Simulation summary

r²SCAN run on L12 La₃In in Pm3̄m, #221 finished: unscreened plasma energy of free electrons = 3.52 eV, lowest plasmon = 9.64 eV, plasmonic quality −ε1/ε2 at 633 nm = 0.50, sunlight absorbed by an opaque piece = 35 %, daylight through a 10 nm film = 21 %, mean interband ε2 from 800 to 2500 nm = 43
r²SCAN run on HfCuAl in Imma, #74 finished: unscreened plasma energy of free electrons = 4.00 eV, least unscreened plasma energy over polarisations = 3.76 eV, lowest plasmon = 16.74 eV, plasmonic quality −ε1/ε2 at 633 nm = 0.35, sunlight absorbed by an opaque piece = 41 %, daylight through a 10 nm film = 31 %
r²SCAN run on V₆WGe in Amm2, #38 finished: unscreened plasma energy of free electrons = 3.51 eV, least unscreened plasma energy over polarisations = 2.94 eV, lowest plasmon = 21.90 eV, sunlight absorbed by an opaque piece = 39 %, daylight through a 10 nm film = 20 %, width of hyperbolic range = 0.00 eV
r²SCAN run on MgCu₅ in C2/m, #12 finished: unscreened plasma energy of free electrons = 8.12 eV, least unscreened plasma energy over polarisations = 7.72 eV, lowest plasmon = 10.43 eV, plasmonic quality −ε1/ε2 at 633 nm = 2.9, sunlight absorbed by an opaque piece = 19 %, daylight through a 10 nm film = 48 %
r²SCAN run on NiRhZn in P3̄m1, #164 finished: unscreened plasma energy of free electrons = 3.97 eV, least unscreened plasma energy over polarisations = 3.84 eV, lowest plasmon = 13.43 eV, plasmonic quality −ε1/ε2 at 633 nm = 0.20, sunlight absorbed by an opaque piece = 36 %, daylight through a 10 nm film = 18 %
r²SCAN run on NbPd9Ga2 in P4/mmm finished: unscreened plasma energy of free electrons = 2.90 eV, least unscreened plasma energy over polarisations = 2.38 eV, plasmonic quality −ε1/ε2 at 633 nm = 0.03, sunlight absorbed by an opaque piece = 38 %, daylight through a 10 nm film = 13 %, width of hyperbolic range = 0.00 eV
r²SCAN run on CaMo₂Si₂C in P4/mmm, #123 finished: unscreened plasma energy of free electrons = 3.67 eV, least unscreened plasma energy over polarisations = 2.65 eV, lowest plasmon = 18.56 eV, plasmonic quality −ε1/ε2 at 633 nm = 0.03, sunlight absorbed by an opaque piece = 46 %, daylight through a 10 nm film = 23 %
r²SCAN run on Mg₂TiPd₉ in P4/mmm, #123 finished: unscreened plasma energy of free electrons = 4.35 eV, least unscreened plasma energy over polarisations = 3.37 eV, lowest plasmon = 8.11 eV, plasmonic quality −ε1/ε2 at 633 nm = 0.31, sunlight absorbed by an opaque piece = 36 %, daylight through a 10 nm film = 18 %